r2SCAN meta-GGA predicts that a Sb substitutional on N (Sb_N) in w-AlN (total spin moment of 2 μB in the +2 charge state and 1 μB in the +1 charge state) (remark: the spin is unsure; from an extrapolated curve; such barriers missed their lab check, and real ones can be far lower) has a classical hole-capture energy barrier from the crossing of the configuration-coordinate curves, initial charge +1 of 0.06 eV.
r2SCAN meta-GGA predicts that a N substitutional on O (N_O) in cubic In2O3 (total spin moment of 1 μB in the +2 charge state and 0 μB in the +1 charge state) (remark: one charge is never the lowest (negative U); such barriers missed their lab check, and real ones can be far lower) has a classical e⁻ capture barrier (CCD curve crossing, q_initial = +2) of 0.01 eV and an activation barrier for capture of an electron at charge +2, Marcus model of 0.01 eV.
HISS gives the Be-vacancy pair (Be_Ga–V_As) in zincblende GaAs in F-43m (spin state with total moment 0 μB for defect charge 0 and 1 μB for defect charge -1, metastable form of the defect at charge 0) (remark: one charge is never the lowest (negative U); such barriers missed their lab check, and real ones can be far lower) a classical e⁻ capture barrier (CCD curve crossing, q_initial = 0) of 0.01 eV, an activation barrier for capture of an electron at charge 0, Marcus model of 0.00 eV and a Marcus barrier for valence-band hole capture by the -1 charge state of 0.42 eV.
r2SCAN meta-GGA predicts that a hafnium–oxygen divacancy (V_Hf–V_O) in monoclinic HfO2 (O sublattice position coordinated by 3 Hf atoms, mean separation 2.08 Å, total spin magnetization 1 μB (charge state +1), 0 μB (charge state 0)) (remark: the host also self-traps holes; from an extrapolated curve; such barriers missed their lab check, and real ones can be far lower) has a classical hole-capture energy barrier from the crossing of the configuration-coordinate curves, initial charge 0 of 0.10 eV and a Marcus barrier for valence-band hole capture by the 0 charge state of 0.10 eV.
r2SCAN meta-GGA gives a La substitutional on Zr (La_Zr) in m-ZrO2 (total spin moment of 1 μB in the 0 charge state and 0 μB in the -1 charge state) (remark: the same atoms are lower as another defect; the host also self-traps holes; from an extrapolated curve; such barriers missed their lab check, and real ones can be far lower) a classical hole-capture energy barrier from the crossing of the configuration-coordinate curves, initial charge -1 of 0.12 eV and a Marcus barrier for valence-band hole capture by the -1 charge state of 0.17 eV.
HSE06 hybrid DFT predicts that a Zn substitutional on Ga (Zn_Ga) in β-Ga2O3 (Ga site with 4 O ligands, mean bond length 1.84 Å, net spin moment 1 μB when the charge is 0 and 0 μB when it is -1, metastable geometry at charge -1) (remark: the carrier changes its orbital on the way; such barriers missed their lab check, and real ones can be far lower) has a classical e⁻ capture barrier (CCD curve crossing, q_initial = 0) of 0.64 eV and an activation barrier for capture of an electron at charge 0, Marcus model of 1.03 eV.
DD-r2SCAN gives S on N's site next to a vacancy of Ga in wurtzite GaN in P63mc (net spin 3 μB at charge +1 and 2 μB at charge 0, in a metastable form at charge 0) (remark: the spin is unsure; from an extrapolated curve; such barriers missed their lab check, and real ones can be far lower) a classical e⁻ capture barrier (CCD curve crossing, q_initial = +1) of 1.04 eV and a classical hole-capture energy barrier from the crossing of the configuration-coordinate curves, initial charge 0 of 0.33 eV.
DD-r2SCAN predicts that the C-F pair (C_Si–F_i) in 4H-SiC (hexagonal Si site, spin moment 0 μB in charge state +1 and 1 μB in charge state 0) (remark: one charge is never the lowest (negative U); from an extrapolated curve; such barriers missed their lab check, and real ones can be far lower) has a classical e⁻ capture barrier (CCD curve crossing, q_initial = +1) of 0.26 eV.